Calculated properties

When a Ga atom (bonded to 4 O; 2.42 Å from the defect) at an O vacancy holding two H (charge 0; as two H on metals; the missing O was bonded to 1 In and 2 Ga; nearest metals Ga at 1.8 Å, In at 2.2 Å, Ga at 2.4 Å, Ga at 3.4 Å and Ga at 3.8 Å) in In-Ga-Zn oxide (amorphous, 2:3:1 metal atomic ratio) is calculated with r2SCAN (remark: not checked against measurements; a learned potential made the glass; with the core hole its sign may differ), the initial-state contribution to the Ga 1s binding energy shift from the average over Ga atoms in the defect-free film is 0.80 eV and the defect-induced initial-state shift in the Ga 1s binding energy of the same atom is 0.36 eV.
When a Ga atom (bonded to 5 O; 2.31 Å from the defect) at interstitial H (charge +1; as a hydroxyl; nearest metals Ga at 2.3 Å, In at 2.4 Å, In at 2.6 Å, Ga at 2.7 Å and In at 2.9 Å) in amorphous In-Ga oxide (In:Ga = 1:2) is calculated with r2SCAN (remark: not checked against measurements; a learned potential made the glass; without the cell's charged background, about 0.2 eV higher per unit of positive charge; with the core hole its sign may differ), the initial-state contribution to the Ga 1s binding energy shift from the average over Ga atoms in the defect-free film is -0.08 eV and the defect-induced initial-state shift in the Ga 1s binding energy of the same atom is 0.13 eV.
When a Ga atom (bonded to 6 O; 3.92 Å from the defect) at an O vacancy (charge 0; the missing O was bonded to 3 Ga; nearest metals Ga at 1.4 Å, Ga at 1.8 Å, Ga at 2.2 Å, Ga at 3.4 Å and Ga at 3.4 Å) in amorphous indium gallium oxide with an atomic In:Ga ratio of 1:5 is calculated with r2SCAN (remark: not checked against measurements; a learned potential made the glass; with the core hole its sign may differ), the initial-state contribution to the Ga 1s binding energy shift from the average over Ga atoms in the defect-free film is -0.32 eV and the defect-induced initial-state shift in the Ga 1s binding energy of the same atom is -0.01 eV.
When a Ga atom (bonded to 4 O; 3.72 Å from the defect) at interstitial H (charge +1; as a hydroxyl; nearest metals Zn at 2.4 Å, Zn at 2.5 Å, Ga at 2.6 Å, Zn at 2.7 Å and Ga at 3.0 Å) in amorphous gallium zinc oxide with an atomic Ga:Zn ratio of 2:1 is calculated with r2SCAN (remark: not checked against measurements; a learned potential made the glass; includes a lasting rearrangement of the glass; without the cell's charged background, about 0.2 eV higher per unit of positive charge; with the core hole its sign may differ), the initial-state contribution to the Ga 1s binding energy shift from the average over Ga atoms in the defect-free film is -0.28 eV and the defect-induced initial-state shift in the Ga 1s binding energy of the same atom is 0.13 eV.
We ran r2SCAN on a Ga atom (bonded to 4 O; to 5 O without the defect; 2.78 Å from the defect) at interstitial H (charge -1; as a hydroxyl; nearest metals Ga at 2.4 Å, Ga at 2.4 Å, Ga at 2.5 Å, In at 2.6 Å and Ga at 2.8 Å) in amorphous In-Ga-Zn oxide (In:Ga:Zn = 1:4:1) (remark: not checked against measurements; a learned potential made the glass; metals trap two of the electrons, and in HSE06 such forms are almost never as stable as charge +1; includes a lasting rearrangement of the glass; without the cell's charged background, about 0.2 eV higher per unit of positive charge; with the core hole its sign may differ) and found that its initial-state contribution to the Ga 1s binding energy shift from the average over Ga atoms in the defect-free film is 0.18 eV and its defect-induced initial-state shift in the Ga 1s binding energy of the same atom is 0.28 eV.
We ran r2SCAN on a Ga atom (bonded to 5 O; 3.77 Å from the defect) at an O vacancy holding one H (charge -1; as H on metal; the missing O was bonded to 3 Ga; nearest metals Ga at 1.7 Å, Ga at 1.9 Å, Ga at 2.1 Å, Ga at 3.1 Å and Ga at 3.3 Å) in amorphous Ga2O3 (remark: not checked against measurements; a learned potential made the glass; metals trap two of the electrons; includes a lasting rearrangement of the glass; without the cell's charged background, about 0.2 eV higher per unit of positive charge; with the core hole its sign may differ) and found that its initial-state contribution to the Ga 1s binding energy shift from the average over Ga atoms in the defect-free film is 0.42 eV and its defect-induced initial-state shift in the Ga 1s binding energy of the same atom is 0.04 eV.
We ran r2SCAN on a Ga atom (bonded to 4 O and 1 H; to 4 O without the defect; 1.76 Å from the defect) at an O vacancy with one H 2.2 Å away (charge -1; as H on metal; the missing O was bonded to 2 Ga and 1 Zn; the metals nearest to the vacant site are Ga at 1.4 Å, Ga at 1.6 Å, Zn at 2.4 Å, Ga at 2.7 Å and Zn at 3.1 Å) in amorphous gallium zinc oxide with an atomic Ga:Zn ratio of 5:1 (remark: not checked against measurements; a learned potential made the glass; metals trap two of the electrons; without the cell's charged background, about 0.2 eV higher per unit of positive charge; with the core hole its sign may differ) and found that its initial-state contribution to the Ga 1s binding energy shift from the average over Ga atoms in the defect-free film is -0.17 eV and its defect-induced initial-state shift in the Ga 1s binding energy of the same atom is -0.04 eV.